Computed values

Formula, Case, Functional, Remark, +4/+3 trap level above the silicon valence band edge [eV], +3/+2 trap level above the silicon valence band edge [eV]
O vacancy with added 2 H near the interface of La-doped HfO2/SiO2 on Si(001), d = 0.2 Å into a-HfO2 from the first SiO2/HfO2 interface (interface 2), HISS, one site in one model; one charge is only metastable; the passivant doesn't stay bonded at the defect; its depth differs with its charge; the same calculation in HSE06 missed its lab check, 1.84, -0.86